Within r²SCAN, an O atom (bonded to 2 Ga and 2 Zn; to 2 Ga and 1 Zn without the defect; 3.01 Å from the defect) at an O vacancy (charge 0; the missing O was bonded to 1 Ga and 2 Zn; nearest metals Ga at 1.5 Å, Zn at 1.6 Å, Zn at 2.6 Å, Ga at 2.9 Å and Zn at 3.7 Å) in amorphous In-Ga-Zn oxide (In:Ga:Zn = 1:3:6) (remark: such values missed their lab check; a learned potential made the glass; includes a lasting rearrangement of the glass) is found to have a quadrupole coupling C_Q of ¹⁷O of 1.97 MHz and a field-gradient asymmetry η of 0.71.
the dissociation AlH2(Me-amd)* → AlH2* + Me-amd* on the Al/Ir-terminated IrAl(110) surface (Me-amd: N,N'-dimethylacetamidinate) was studied in optB88-vdW//rev-vdW-DF2 (remark: the same calculation in rev-vdW-DF2 missed its lab check; a bond is so stretched that an adsorbate may be little more than its pieces; the barrier may be far too high, as the path may not begin at the reactant's lowest pose; DFT didn't follow the whole path), where its activation barrier from the adsorbed reactant equals 1.71 eV.
perovskite BaSnO3 (stress-free, space group Pm-3m, pseudocubic axes a ≤ b ≤ c) was studied in PBEsol on r²SCAN+rVV10 geometries (remark: this method missed its lab check), where its optical permittivity along a equals 4.95, its optical permittivity along b equals 4.95 and its optical permittivity along c equals 4.95.
Within transition-state theory on r²SCAN+rVV10, the etch step (*O)SiCl3 + HF(g) → *OH + SiCl3F(g) (HF breaking the last Si-O back bond; once the site has reacted with 2 HCl) on amorphous SiO2 with 4.1 OH per nm² (at the Si that starts bonded to O at 1.61, Cl at 2.01, Cl at 2.03 and Cl at 2.04 Å, whose 1.61 Å bond breaks, 1.45 nm² cell) (remark: this method missed its lab check on barriers; one patch of a glass that a learned potential made; one site of one small amorphous model; the surface is metastable, as it has a lower form) is found to have a log10 of the rate of crossing the barrier in s⁻¹ (from the gas at 1 Torr, per free site, 250 °C) of -4.2, a log10 of the rate of crossing the barrier in s⁻¹ (from the gas at 1 Torr, per free site, 600 °C) of -1.6, a log10 of the rate constant of crossing the barrier in s⁻¹ (from the adsorbed state, 25 °C) of -9.2, a log10 of the rate constant of crossing the barrier in s⁻¹ (from the adsorbed state, 250 °C) of 0.0 and a log10 of the rate constant of crossing the barrier in s⁻¹ (from the adsorbed state, 600 °C) of 4.9.
Within HSE06 ΔSCF on r²SCAN geometries, an O atom (neighbours In at 2.10 Å (which has 6 O), In at 2.14 Å (6 O), In at 2.18 Å (6 O); 3.24 Å from the defect) at interstitial H (charge -1; as H on metal; nearest metals In at 1.8 Å, Zn at 1.8 Å, In at 2.8 Å, Zn at 2.8 Å and Zn at 3.0 Å) in In-Ga-Zn oxide (amorphous, 3:1:2 metal atomic ratio) (remark: not checked against measurements; a learned potential made the glass; usually not the lowest form at this charge; includes a lasting rearrangement of the glass; without the cell's charged background, about 0.2 eV higher per unit of positive charge) is found to have a core-level O 1s binding-energy shift (relative to its element's mean in the defect-free film) of -0.77 eV.
Within PBEsol (partly with r²SCAN force constants) + T-matrix and Boltzmann transport, the Ni_C defect in 4H-silicon carbide in P6_3mc (4H polytype, quasi-cubic (k) C site, charge +2, Ni relaxed off the site, like an interstitial beside a vacancy, no free-carrier scattering, 1e20 defects/cm³) (remark: the same calculation in r2SCAN missed its lab check on dopants that give free carriers; the defect's scattering is probably a little low; from a small supercell, whose images affect the defect strongly) is found to have a mean phonon-defect scattering rate (2 THz) of 1.9 ns⁻¹, a mean phonon-defect scattering rate (3 THz) of 190 ns⁻¹, a mean phonon-defect scattering rate (4 THz) of 50 ns⁻¹, a mean phonon-defect scattering rate (6 THz) of 190 ns⁻¹, a mean phonon-defect scattering rate (8 THz) of 160 ns⁻¹ and a mean phonon-defect scattering rate (12 THz) of 160 ns⁻¹.
A Ga atom (with a share of the trapped electrons; neighbours O at 1.92, 1.92 and 1.96 Å; nearest metal Zn at 2.51 Å; 1.74 Å from the defect) at an O vacancy (charge 0; the missing O was bonded to 1 In, 2 Ga and 1 Zn; nearest metals Zn at 1.5 Å, Ga at 1.7 Å, Ga at 2.3 Å, In at 2.4 Å and Ga at 3.7 Å) in low-density amorphous InGaZnO4 (5.53 g/cm³) was studied in r²SCAN (remark: such values missed their lab check; a learned potential made the glass), where its quadrupole coupling C_Q of ⁷¹Ga equals 16.3 MHz and its field-gradient asymmetry η equals 0.31.
Within PBEsol + harmonic transition-state theory on rescaled r²SCAN geometries and vibrations, C migration by the interstitial mechanism in IrSi in Pnma (in the fastest direction, along [001], under 1 bar each of CH4 and H2, as if the solution stayed dilute and no compound formed) (remark: not checked against measurements) is found to have a log10 of the permeability in atoms/(m s) (100 °C) of -39.2, a log10 of the permeability in atoms/(m s) (400 °C) of -9.4 and a log10 of the permeability in atoms/(m s) (800 °C) of 4.7.
Within r²SCAN-D4//ωB97X-D3(BJ), gaseous Ti(NH2)⁻ (triplet, anion of: amidotitanium) (remark: the singlet is spin-contaminated, so the true gap is probably about twice this) is found to have an electronic energy of the singlet relative to the triplet of 0.43 eV.
gaseous BN (name: boron mononitride) was studied in ωB97M-V without VV10//ωB97X-D3(BJ) (remark: not checked against measurements), where its mean static electronic polarizability equals 3.40 Å³.
monoclinic (P21/c) HfO2 with Sc on 12.5% of the cation sites and Nb on 12.5% of the cation sites (stress-free, one quasi-random Hf24Sc4Nb4O64 cell) was studied in HSE06 on r²SCAN+rVV10 geometries (remark: not checked against measurements), where its highest filled level relative to the polar Pca21 phase's (aligned at the anions) equals 0.03 eV and its lowest empty level relative to the polar Pca21 phase's (aligned at the anions) equals -0.18 eV.
Within r²SCAN+rVV10, the band of the rock of CH3 bonded to Si (mixed with the antisymmetric Si-C stretch of CH3 bonded to Si; the 3rd highest in wavenumber of 3 such; 2 modes per cell) at the reacting site after the step O-H* + SiMe3(NMe2) → O-SiMe3* + HNMe2 on OH-terminated wurtzite ZnO(0001) (5.6 bridging OH nm⁻²) (1.1 nm² cell) (remark: such values missed their lab check in r2SCAN+rVV10; the slab has an unscreened polarization field; the product may have lower forms) is found to have a harmonic wavenumber of the band's lowest mode of 653 cm-1 and a harmonic wavenumber of the band's highest mode of 661 cm-1.